TaWZr2C4 (P2/m) | HSE06 hybrid DFT | calculated band gap 0.00 eV